BiBr₃Cl₃Li₂Rb (No. 1); DFT-LDA (remark: doubtful: it includes the strain energy of another functional's geometry); excess enthalpy over a mechanical mixture of R3̄ RbLi₂BiCl₆ and R3̄ RbLi₂BiBr₆: -0.827 meV per atom
CaPb₄Te₅ (No. 139); HSE; calculated energy band gap: 1.4 eV
BaLaO₄Sr₂ (No. 8); SOGGA; volume: 17 Å³/atom
Cu₂I₄Zn (No. 111); r²SCAN; volume: 31 Å³/atom
AgBaGeZn₂ (No. 107); GGA-PBEsol; single-crystal elastic constant C33: 88.28 GPa; single-crystal elastic constant C44: 34.99 GPa; direction-averaged Drude plasma frequency: 4.935 eV; intraband plasma energy for polarisation parallel to the basal plane: 4.856 eV; Drude plasma energy ħω_p along the c axis: 5.089 eV; ρ_0λ averaged over transport directions: 15.03 10⁻¹⁶ Ω m²
CeCuOSe (P4/nmm); GGA-PBEsol; volume: 17 Å³/atom
rocksalt magnesium selenide, biaxial ε_∥ = -1%, (001) plane; r²SCAN; E(ε) − E(0): 1.911 meV per atom; avg. in-plane stress (+ = tension): -1.506 GPa
AlLuO₈Ta₂ (No. 10); r²SCAN; calculated minimum vertical band gap: 2.873 eV
NaNiCl3 (R-3); PBEsol+U+SOC; total magnetic moment per atom: 0.4 μB per atom
BCu₂GaSe₄ (No. 82); DFT-LDA; direction-averaged hole mass m_h (harmonic mean): 0.375 m₀; Hill-averaged shear modulus G_H: 41.35 GPa; Young's modulus (Voigt–Reuss–Hill average): 107.9 GPa; highest zone-center phonon frequency of the computed cell: 552.5 1/cm; excess enthalpy over a mechanical mixture of I4̄2d CuGaSe₂ and I4̄2d CuBSe₂: 10.99 meV per atom; VRH Poisson's ratio: 0.304
BaPRu (No. 129); MACE-MPA-0 (machine-learned potential); single-crystal elastic constant C44: 2.66 GPa; VRH Poisson's ratio: 0.290
MgTiPdIn (F-43m); PET-MAD-S 1.6 (machine-learned potential); lowest q = 0 optical phonon frequency ν_opt (minus sign if imaginary): 42.78 1/cm